Computed values

low-density amorphous InGaZnO4 (5.24 g/cm³), O atom (bonded to 2 In and 2 Zn; 1.77 Å from the defect) at interstitial H (charge +1; as a hydroxyl; nearest metals Zn at 2.4 Å, Zn at 2.4 Å, In at 2.7 Å, In at 2.7 Å and In at 2.7 Å)
functional: LAK on r2SCAN geometries
remark: such values missed their lab check; a learned potential made the glass; the sign means little, as η is near 1
C_Q (e²qQ/h) of ¹⁷O: -1.36 MHz

initial complex formed between Co(CO)2(NO) and CH3CH2I in the gas phase before the oxidative-addition step that yields Co(C2H5)I(CO)2(NO), singlet
functional: ωB97X-D3(BJ)
remark: spin-contaminated
relative entropy at 298 K and 1 bar (vs. separated reactants): -164.7 J/(mol K)
Hirshfeld charge of the first reactant fragment: -0.24 e
magnitude of the net spin population on the first reactant's atoms: 0.01

Ga(acac)3 adsorbate on a clean Cu(111) slab, coverage 0.67 per nm², intact
functional: r2SCAN+rVV10
deformation energy of the surface: 0.08 eV
deformation energy of the adsorbate: 0.59 eV
interaction energy between the distorted adsorbate and distorted surface: -1.91 eV
nonlocal vdW term of the adsorption energy: -1.20 eV

bare Ru(0001), reaction Ru(C6H6)(chd) → C12H13Ru* + H* (by C-H scission; Ru(C6H6)(chd) = (benzene)(1,3-cyclohexadiene)ruthenium) at a full inhibitor layer of acetic acid (bound by AcOH → C2H3O2* + ½ H2; 7.6 per nm²), less one molecule per cell,, 1.57 nm² cell
functional: r2SCAN+rVV10
Bader partial charge on the reacting Ru atom in the transition-state structure: 0.15 e
Bader partial charge on the reacting C atom in the transition-state structure: -0.15 e
Bader partial charge on the reacting H atom in the transition-state structure: -0.02 e

amorphous SiO2 with 4.1 OH per 100 Å² of surface, MoF6 adsorbed on a full inhibitor layer of ethanol (bound by EtOH + OH* → C2H5O* + H2O; 3.4 per nm²), less one molecule per cell,, 1.45 nm² cell
functional: r2SCAN+rVV10
remark: one patch of a glass that a learned potential made; the slab has a lower form
d(F_ads–Si_surf), shortest: 3.29 angstrom
height of the precursor Mo atom above the topmost heavy atom of the undisturbed layer: 1.4 angstrom
Bader net charge of the adsorbate: -0.04 e

Ni (Fm-3m), N trapped at a vacancy, ferromagnetic, vacancies in equilibrium, under 1 bar of N2, if no compound forms
functional: RPBE
remark: not checked against measurements
log₁₀ solubility of N (N/host atomic ratio) at 100 °C: -32.0
log₁₀ solubility of N (N/host atomic ratio) at 400 °C: -19.4
log₁₀ solubility of N (N/host atomic ratio) at 800 °C: -13.5

AlN (P6_3mc), (10-10) cleavage through a layer of interstitial H, wurtzite structure, 6.47 H per nm² or 1 per primitive cell of the plane, neutral cell, cut between atomic planes 1.79 Å apart, with Al and N outermost on both sides, with H in the crystal before cleaving
functional: DFT-r2SCAN
partial charge on hydrogen from Bader analysis: -0.26 e
shortest H-Al interatomic distance: 1.947 angstrom
magnetic moment on the H atom: 0.30 Bohr magnetons
length increase ΔL perpendicular to the sheet: 0.06 angstrom

the gas-phase dissociative ionization e⁻ + RuH2(CO) → RuH2⁺ (rearranged) + CO + 2 e⁻
functional: PBE0-D3(BJ)//ωB97X-D3(BJ)
remark: not checked against measurements
thermochemical threshold at 0 K: 9.99 eV

amorphous ternary oxide containing indium and zinc in a mole ratio of 1 to 2, O atom (neighbours Zn at 1.94 Å (which has 4 O), Zn at 1.94 Å (3 O), In at 2.28 Å (5 O), In at 2.35 Å (6 O); 2.55 Å from the defect) at an O vacancy (charge +1; the missing O was bonded to 4 Zn; nearest metals Zn at 1.9 Å, Zn at 1.9 Å, Zn at 2.0 Å, Zn at 2.4 Å and Zn at 3.4 Å)
functional: DFT-r2SCAN
remark: a learned potential made the glass; it may ionize in a larger cell; this form is never the stable one in HSE06
N_s↑ − N_s↓ in the atom's PAW sphere: 0.005 electrons
n_p↑ − n_p↓ within the atomic PAW sphere: 0.045 electrons

bond scission of adsorbed Al(C2H5)3Br that gives Al(C2H5)2Br* and C2H5* on the Al-terminated (110) surface of Al3Ti
functional: r2SCAN+rVV10//rev-vdW-DF2
remark: the same calculation in rev-vdW-DF2 missed its lab check; only an estimate, as no saddle converged; a reactant or product has no intact minimum
forward activation barrier from the adsorbed reactant: 0.39 eV

amorphous ternary oxide containing indium and zinc in a mole ratio of 2 to 1, O atom (bonded to 4 In; 3.25 Å from the defect) at interstitial H (charge -1; as a hydroxyl; nearest metals Zn at 2.3 Å, Zn at 2.5 Å, In at 2.7 Å, In at 2.9 Å and In at 2.9 Å)
functional: HSE06 on r2SCAN geometries
remark: such values missed their lab check; a learned potential made the glass; it may ionize in a larger cell; metals trap two of the electrons, and in HSE06 such forms are almost never as stable as charge +1; includes a lasting rearrangement of the glass; the sign means little, as η is near 1
C_Q (e²qQ/h) of ¹⁷O: 1.30 MHz

the aqueous conversion of [Au(C2H5NO2)(OH)(H2O)2]²⁺ (square planar, singlet, ligand bound by 1 amine N, protonated at carboxyl O) to [Au(C2H4NO2)(H2O)2]²⁺ (square planar, singlet, ligand bound by 1 amine N and 1 carboxyl O), balanced by liquid water; ligand, in any protonation state: glycinate
functional: PBE0-D3(BJ)/SMD//B3LYP-D4 with no outer waters
remark: not checked against measurements
change in standard Gibbs free energy at 25 °C: -13.4 kJ mol⁻¹

native oxide of molybdenum, modeled as amorphous MoO3 with 4.1 OH per nm², reaction O-H* + SiMe3(NMe2) → O-SiMe3* + HNMe2 (SiMe3(NMe2) = (dimethylamino)trimethylsilane), 1.46 nm² cell
functional: ωB97M-V//r2SCAN+rVV10
remark: not checked against measurements; one patch of a glass that a learned potential made
ΔE_r for non-interacting reactants going to non-interacting products: -1.05 eV

gas-phase reaction Rh(iPr-amd)(chd) → Rh(iPr-amd) + chd, chd: 1,3-cyclohexadiene, iPr-amd: N,N'-diisopropylacetamidinato
functional: PBE0-D3(BJ)
remark: not checked against measurements; a ground state's spin is unsure
BDE_298: 315.8 kJ mol⁻¹
reaction entropy ΔS_r (298 K, 1 bar): 200 J/(mol K)

o-ScRuSi, r2SCAN structure, axes b < a < c
functional: LAK
(ρ₀λ)_a, constant mean free path: 23.8 ×10⁻¹⁶ Ω m²
ρ₀λ product along b (constant mean free path approximation): 10.0 ×10⁻¹⁶ Ω m²
resistivity–mean free path product for transport along c, constant-λ approximation: 12.9 ×10⁻¹⁶ Ω m²
ρλ (constant λ, from direction-averaged σ): 13.7 ×10⁻¹⁶ Ω m²

scission of surface-bound SiFN(CH3)2 into surface-bound N(CH3)2 and SiF on the Co/Si termination of CoSi(100)
functional: rev-vdW-DF2
remark: not checked against measurements
energy change of the surface reaction, each species adsorbed on its own: 0.34 eV

gas-phase reaction WOBr → WO + Br
functional: optB88-vdW//PBE0-D3(BJ)
remark: not checked against measurements; spin-orbit coupling is treated only roughly; a ground state's spin is unsure
ΔH_298K of reaction: 371.6 kJ mol⁻¹

YNiP (P6_3/mmc), r2SCAN structure
functional: r2SCAN with spin–orbit coupling
(ρ₀λ)_a, constant mean free path: 14.8 ×10⁻¹⁶ Ω m²
resistivity–mean free path product for transport along c, constant-λ approximation: 20.6 ×10⁻¹⁶ Ω m²
ρλ (constant λ, from direction-averaged σ): 16.3 ×10⁻¹⁶ Ω m²

carbon atom replacing selenium in a free-standing GaSe monolayer
functional: DFT-HSE06
remark: such sites, shapes and spins missed their lab check
net magnetic moment from spin at q = +2: 0.0 Bohr magnetons
shortest C–Ga bond length, charge state +2: 1.95 angstrom
Bader charge on C (q = +2): -1.49 e
net magnetic moment from spin at q = +1: 1 Bohr magnetons
shortest C–Ga bond length, charge state +1: 1.93 angstrom
Bader charge on C (q = +1): -1.48 e

layered hexagonal phase of AlN with a scandium cation fraction of 33.3%, constrained to stay flat, clamped to the wurtzite phase's (0001) plane at -1% biaxial strain, one quasi-random Al32Sc16N48 cell
functional: HSE06 on r2SCAN+rVV10 geometries
remark: not checked against measurements
relative energy with respect to the wurtzite film: 296.8 meV per formula unit

Al(N(CH3)2)(CH3O) adsorbed on Al-terminated Al3Ta(110)
functional: rev-vdW-DF2
adsorbate net charge from Bader charge analysis: -0.39 e
change in work function due to adsorption of one adsorbate per 1.4 nm²: -0.74 eV
highest-frequency harmonic mode of the adsorbate: 3014 1/cm

HBr-treated amorphous HfO2 (bare before treatment, 7.5 HBr/nm² adsorbed), 1.20 nm² cell
functional: rev-vdW-DF2//r2SCAN+rVV10
remark: a rebuilt layer, which a real surface needn't reach; one patch of a glass that a learned potential made
change in vacuum level on surface modification, aligned to the potential in the slab interior: 1.01 eV

Nb (Im-3m), interstitial Si (Si(i)) diffusion
functional: DFT-r2SCAN
Bader atomic charge of silicon in the transition-state configuration: -1.16 e
Si magnetic moment at the saddle point: 0.0 Bohr magnetons
relaxation volume at the saddle point: 20.7 Å³
shortest Si-Nb interatomic distance at the saddle point: 2.38 angstrom

bare NiAl (110) substrate, surface Ni atom (bonded to 6 Al and 4 Ni, and to Ga of the adsorbate; 0.2 Å below the adsorbate-free surface's top heavy atom) beside intact adsorbed GaEt3, coverage 1.08 per nm²
functional: PBEsol ΔSCF on r2SCAN+rVV10 geometries
remark: its lab check passed, but had no case like this; at best metastable, as a reacted form is lower
Ni 2p3/2 BE (vs. E_F, one-point calibration to experiment): 852.84 eV
Ni 2p3/2 relative binding energy (substrate line set to zero): -0.04 eV